Simulation summary

Formula & System & Theory & Remark & Result \\
\hline
dimer-reconstructed Si(100)-(2×1) surface with each dimer atom capped by one H & etch step (*Si)2(*SiH)SiCl + HCl(g) → (*Si)(*SiH)SiCl2 + *SiH (HCl breaking the Si-Si back bond), 1.18 nm² surface cell & r2SCAN+rVV10 & other bonds change too & change in zero-point energy from the adsorbed state to the transition state -0.04 eV; ZPE(TS) − ZPE(separated reactants) 0.00 eV; ZPVE correction to ΔE_rxn (product relative to separated reactants) 0.06 eV \\
amorphous SiO2 with a surface F coverage of 4.1 nm⁻² & etch step (*O)SiF3 + CHF3(g) → *OCHF2 + SiF4(g) (CHF3 breaking the last Si-O back bond; once the site has reacted with 1 HF), at the silicon atom originally bound to fluorine at 1.56, 1.57 and 1.57 Å and to oxygen at 1.61 Å, with the 1.61 Å bond being cleaved, 1.45 nm² slab model & r2SCAN+rVV10 & one patch of a glass that a learned potential made; one site of one small amorphous model; the surface is metastable, as it has a lower form & vibrational zero-point correction to ΔE‡ with respect to the pre-reaction adsorption complex -0.04 eV; ZPE correction to E_TS (referenced to the separated reactants) -0.01 eV; zero-point energy correction to the adsorption energy prior to reaction 0.04 eV; ΔE_ZPE (separated reactants → separated products) 0.00 eV \\